Calculated properties

Calculations on a supported 3-atom Mn cluster on adsorbate-free C54-TiSi2(001) (lowest-energy 2D structure, lying flat) with r2SCAN+rVV10 (remark: the thin slab distorts; the surface is metastable, as it has a lower form) yield a closest Mn···Mn contact within the cluster of 2.91 Å, a shortest distance to a surface Si atom of 2.42 Å, a total Bader charge of the cluster of 0.35 e, a ms of the cluster (Hirshfeld, net) of 11.8 Bohr magnetons and an adhesion energy of the cluster to the support, without cluster relaxation energy (positive = attractive) of 7.08 eV.